[r2SCAN+rVV10] RbNaTaCl6 (P-31c): mean net atomic charge of Rb from Bader analysis = 0.89 e, mean net atomic charge of Na from Bader analysis = 0.88 e, mean net atomic charge of Ta from Bader analysis = 2.32 e, mean net atomic charge of Cl from Bader analysis = -0.68 e
[r2SCAN meta-GGA] NdPdAs (P63/mmc, #194): CIELAB lightness = 75, a* = 0.00, CIELAB b* = 12, C* = 12
[r2SCAN meta-GGA] Sc2Rh3Al9 (C2/c, #15): mean Bader atomic volume of scandium = 11.9 Å^3, mean Bader atomic volume of rhodium = 35.0 Å^3, mean Bader atomic volume of aluminum = 10.3 Å^3
[r2SCAN+rVV10] Y5CuTe4 (I4/m, #87): cell volume per atom = 28.0 A^3/atom
[r2SCAN meta-GGA] HfPdAgZn (F-43m, #216): 5d-projected local density of states at the Fermi level per eV per hafnium atom = 1.36, 4d-projected local density of states at the Fermi level per eV per palladium atom = 0.25, 4d-projected local density of states at the Fermi level per eV per silver atom = 0.11, 3d-projected local density of states at the Fermi level per eV per zinc atom = 0.009
[r2SCAN meta-GGA] Rb5Au4 (P21/c): mean Bader atomic volume of rubidium = 31.4 Å^3, mean Bader atomic volume of gold = 47.7 Å^3
[r2SCAN meta-GGA] SrCaPd5As2 (P4/mmm, #123): closest Pd–As contact distance = 2.45 Å, closest Ca–Pd contact distance = 2.90 Å, smallest palladium–palladium separation d_min = 2.90 Å, closest Sr–Pd contact distance = 3.30 Å
[r2SCAN + SOC] MnNiRhGa (F-43m): orbital moment μL of Mn for spins parallel to the a axis = 0.013 μB, orbital moment μL of Ni for spins parallel to the a axis = 0.033 μB, orbital moment μL of Rh for spins parallel to the a axis = 0.016 μB
[HSE06 hybrid DFT] NbI2Cl5 (I4mm, #107): max abs(m) in I atomic spheres = 0.15 μB
[HSE06 hybrid DFT] Gd2PtBr2 (R-3m, #166): computed electronic band gap = 0.00 eV
[HSE06 hybrid DFT] CaLaCrMoO6 (Pc): computed electronic band gap = 1.57 eV
[r2SCAN shifted to the HSE06 gap] LaBiO4 (P21/c, #14): index of refraction along b at a wavelength of 589 nm = 2.37, refractive index at 589 nm for light polarized at 35° to a = 2.37, refractive index (589 nm, 44° from c) = 2.46